Simulation summary

With r2SCAN, we obtain for K4Ca(CN2)3 in Im-3m an energy spacing of the two uppermost valence bands of 0.00 eV.

With r2SCAN+rVV10, we obtain for SiOF2 in P21 an energy spacing of the two uppermost valence bands of 0.00 eV.

With r2SCAN, we obtain for IrSiS in P2_1 an energy spacing of the two uppermost valence bands of 0.00 eV.

Calculations on Rb3Pb2Br2Cl5 in I4/mmm with r2SCAN+rVV10 yield an energy spacing of the two uppermost valence bands of 0.34 eV.

With r2SCAN, we obtain for BaAu2P4 in Fddd an energy spacing of the two uppermost valence bands of 0.86 eV.

Calculations on YBiO3 in R3c with r2SCAN yield an energy spacing of the two uppermost valence bands of 0.00 eV.

With r2SCAN, we obtain for CsRbHfF6 in P-31c an energy spacing of the two uppermost valence bands of 0.00 eV.

With r2SCAN+rVV10, we obtain for C24H18N4 in P-1 an energy spacing of the two uppermost valence bands of 0.11 eV.

Calculations on RbCu2Br2Cl in Cmcm with r2SCAN+rVV10 yield an energy spacing of the two uppermost valence bands of 0.00 eV.

With r2SCAN, we obtain for cation-ordered orthorhombic zinc titanium nitride an energy spacing of the two uppermost valence bands of 0.00 eV.

Calculations on C6H6N2O4S in P2_1 with r2SCAN+rVV10 yield an energy spacing of the two uppermost valence bands of 0.00 eV.

Calculations on K2SeBr2F4 in I4/mmm with r2SCAN yield an energy spacing of the two uppermost valence bands of 1.26 eV.

Calculations on RbNaHfF6 in P-31c with r2SCAN yield an energy spacing of the two uppermost valence bands of 0.00 eV.

Calculations on Ba3InCl3F6 in P6_3/m with r2SCAN yield an energy spacing of the two uppermost valence bands of 0.04 eV.

Calculations on BaSm2Ti3O10 in Cmcm with r2SCAN yield an energy spacing of the two uppermost valence bands of 0.08 eV.

With r2SCAN+rVV10, we obtain for C8H10O8 in P21/c an energy spacing of the two uppermost valence bands of 0.00 eV.

Calculations on Sr2Cu2HfS5 in C2/m with r2SCAN yield an energy spacing of the two uppermost valence bands of 0.09 eV.

Calculations on Cs2RbCa2Cl7 in I4/mmm with r2SCAN+rVV10 yield an energy spacing of the two uppermost valence bands of 0.00 eV.

With r2SCAN+rVV10, we obtain for AgInAl4Te8 in C2 an energy spacing of the two uppermost valence bands of 0.04 eV.

With r2SCAN+rVV10, we obtain for C10H12N2 in P2_1/c an energy spacing of the two uppermost valence bands of 0.18 eV.

Calculations on NaInGeTe4 in I-4 with r2SCAN+rVV10 yield an energy spacing of the two uppermost valence bands of 0.03 eV.

With r2SCAN+rVV10, we obtain for C17H17BrO3 in P-1 an energy spacing of the two uppermost valence bands of 0.07 eV.

With r2SCAN, we obtain for Li3FeCuH6 in R-3m an energy spacing of the two uppermost valence bands of 0.00 eV.

Calculations on Zn(NH3)CO3 in Pna2_1 with r2SCAN+rVV10 yield an energy spacing of the two uppermost valence bands of 0.00 eV.

With r2SCAN+rVV10, we obtain for Cs2Cd2SeS2 in C2/m an energy spacing of the two uppermost valence bands of 0.59 eV.

With r2SCAN+U, we obtain for ScInMo2O8 in P-3m1 an energy spacing of the two uppermost valence bands of 1.06 eV.

Calculations on POBr3 in Pnma with r2SCAN+rVV10 yield an energy spacing of the two uppermost valence bands of 0.00 eV.

Calculations on K2NpTa3O12 in R-3m with r2SCAN yield an energy spacing of the two uppermost valence bands of 0.02 eV.

With r2SCAN+rVV10, we obtain for Cs2HgSeBr6 in I4/mmm an energy spacing of the two uppermost valence bands of 0.89 eV.

With r2SCAN, we obtain for KPrP4O12 in P2_1 an energy spacing of the two uppermost valence bands of 0.00 eV.

Calculations on BaSiB2Se6 in P1 with r2SCAN yield an energy spacing of the two uppermost valence bands of 0.17 eV.

With r2SCAN+rVV10, we obtain for CsInP in C2/m an energy spacing of the two uppermost valence bands of 0.64 eV.